DFT results

| formula | symmetry | system | method | remark | result | measured |
|---|---|---|---|---|---|---|
| Zr11N12 | P-3m1 | - | r²SCAN | - | crystallographic density Dx 6.94 g/cc; energy relative to competing phases 58 meV/atom; atomization energy per atom 7.07 eV per atom; electronic density of states at the Fermi level N(EF) 0.26 per eV per atom | - |
| Ti2LiN3 | Immm | - | PBEsol | - | magnetization M 0.00 μ_B/atom | - |
| Ti5HfC4N2 | P3m1 | - | r²SCAN | - | shear modulus μ 206 GPa; tensile modulus 491 GPa | - |
| SnS | R3m | - | r2SCAN+rVV10 | - | formation enthalpy -0.43 eV per atom | SnS (Pnma): formation enthalpy = -100 kJ/mol (298 K) |
| Nb2SnTlS4 | P-3m1 | - | r2SCAN+rVV10 | - | formation enthalpy -1.00 eV per atom | - |
| HfCs2S3 | Cmcm | - | r2SCAN+rVV10 | - | compression modulus 28 GPa | - |
| BeGe3N3F5 | P-31m | - | vdW-DF-cx | - | volume per atom 13.7 Å³/atom | - |
| BaSi4O9 | P-6c2 | - | r²SCAN | - | compression modulus 147 GPa | - |
| Mg16Zn16OTe31 | Cmm2 | - | HSEsol | - | crystallographic density Dx 4.72 g/cc; energy relative to competing phases 59 meV/atom | - |
| Pd3Co2Fe | Cmmm | - | r²SCAN | - | magnetization M 1.38 μ_B/atom | - |
| SnAc2O | P3121 | - | r²SCAN | - | magnetization M 0.00 μ_B/atom | - |
| (111) B-Nb2O5 surface | - | - | r2SCAN+rVV10 | - | ionization energy 7.72 eV | Nb2O5 (phase not stated): ionisation energy = 7.79 eV |
| PtCo | C2/m | - | r²SCAN | - | magnetization M 1.19 μ_B/atom | PtCo (L1_0, P4/mmm): saturation moment per atom = 0.95 μB (sample only partially ordered, neutron diffraction) |
| CuKO | Ibca | - | HSE06 | - | formation enthalpy -0.99 eV per atom | - |
| Co17Hf2 | R-3m | - | r²SCAN | - | magnetization M 1.45 μ_B/atom | - |
| Sr2NiBi | Pnma | - | PBEsol | - | compression modulus 36 GPa | - |
| BiTh | P4/nmm | - | optB86b-vdW | - | magnetization M 0.00 μ_B/atom | - |
| TiCrBa4S8 | Pmc21 | - | r²SCAN | - | crystallographic density Dx 3.93 g/cc; energy relative to competing phases 20 meV/atom; atomization energy per atom 4.79 eV per atom | - |
| (100) Mg34SiTe36 surface | Pm | - | r2SCAN+rVV10 | - | E_surf 0.48 J/m² | - |
| LaV3O9 | P63/m | - | r²SCAN | - | crystallographic density Dx 3.37 g/cc; energy relative to competing phases 98 meV/atom; atomization energy per atom 6.10 eV per atom | - |
| ilmenite-type TaLiO3 | - | - | r²SCAN | - | magnetization M 0.00 μ_B/atom | - |
| SiSe2 | P21/c | - | DD-r2SCANH with spin-orbit coupling | - | offset of the lowest direct gap above the band gap computed with DD-r²SCANH 0.16 eV | - |
| In32P31I | P-43m | - | r2SCAN+rVV10 | - | shear modulus μ 23 GPa; tensile modulus 61 GPa | - |
| RuCoSbTe3 | P21 | - | r2SCAN+rVV10 | - | formation enthalpy -0.23 eV per atom | - |
| Al3CrMoSi | Pc | - | r²SCAN | - | largest local moment 2.73 μB; magnetisation μ0M 0.00 T; magnitude of the spin polarisation of the Fermi-level density of states 0.00 %; FM stabilisation energy against the most favourable competing order -113 meV per magnetic atom | - |
| K2LiV5O14·5H2O | P-1 | - | r²SCAN | - | compression modulus 23 GPa | - |
| (010) Re2HfN6 surface | C2/c | - | HSE06, as a correction to r2SCAN+rVV10 | a learned potential puts a cut that couldn't be used 0.29 J/m² lower | ionization energy of the lowest-energy surface (HSE06) 7.87 eV; electron affinity χ calculated with HSE06 6.02 eV | - |
| (010) Hf2Si2AsTe surface | Pmna | slab: large | RPBE | - | RPBE ΔE_ads(*H) -0.12 eV; ΔE_OH* (RPBE) 0.39 eV; ΔE_H* − ΔE_OH* from RPBE -0.51 eV | - |
| AgCu2Na2KP2 | C2/m | - | r²SCAN | - | crystallographic density Dx 3.85 g/cc; energy relative to competing phases -2 meV/atom; atomization energy per atom 2.97 eV per atom | - |
| orthorhombic TiCaO3 | Pnma | - | r²SCAN | - | compression modulus 191 GPa | bulk modulus = 176 GPa |
| NbCdLaSrO6 | P21 | - | HSE06 | - | formation enthalpy -2.78 eV per atom | - |
| Pb17BiTi6O36 | P1 | - | HSE06 | - | computed energy gap 1.68 eV | - |